First-principles data

LAK on r²SCAN geometries run on amorphous InGaZnO4 with a low mass density of 5.24 g cm⁻³, Ga atom (neighbours O at 1.84, 1.88 and 1.91 Å; nearest metal Zn at 2.68 Å; 1.57 Å from the defect) with the most spin in its sphere at an O vacancy (charge +1; the missing O was bonded to 1 In, 1 Ga and 1 Zn; nearest metals Ga at 1.6 Å, Zn at 2.4 Å, In at 3.3 Å, Zn at 3.3 Å and Zn at 3.4 Å) (remark: not checked against measurements; a learned potential made the glass; the isotropic part lacks core polarization; this form is never the stable one in HSE06) finished: ⁶⁹Ga isotropic HFC constant = 2588 MHz, smallest-magnitude principal value of the ⁶⁹Ga hyperfine tensor = 2510 MHz, intermediate-magnitude principal value of the ⁶⁹Ga hyperfine tensor = 2515 MHz, largest-magnitude principal value of the ⁶⁹Ga hyperfine tensor = 2738 MHz